At the PET-OMat-S (machine-learned potential) level, Zn2Ni2NbTi (space group P-3m1, no. 164) (uniaxial [1-100] strain of +1%) shows a strain energy Es of 0.832 meV/atom and an axial stress under uniaxial loading (tensile positive) of 1.909 GPa. According to EAM (force field), TiPt6Pd (space group P4/mmm) (-1% biaxial strain in the (001) plane) has a strain energy Es of 2.006 meV/atom and a mean in-plane stress σ∥ (positive = tensile) of -2.081 GPa.